DFT results

Calculations on TiMo2SSe5 (space group P3m1) with HSE12s yield a theoretical VBM–CBM gap of 0.00 eV.

With hybrid DFT (HSE06), we obtain for NaCl-type HgTe a theoretical VBM–CBM gap of 0.00 eV. In the lab, HgTe (zincblende, F-43m) shows a band gap of 0.0 eV (298 K, zero-gap, direct).

Calculations on Hf3NiRh2 (space group P4/mmm) with PBEsol+SOC yield a theoretical VBM–CBM gap of 0.00 eV.

Calculations on Pb3Sn2HgS6 (space group C2/m) (on the lattice of Pb3Sn2HgSe6) with HSE12 yield a theoretical VBM–CBM gap of 1.27 eV.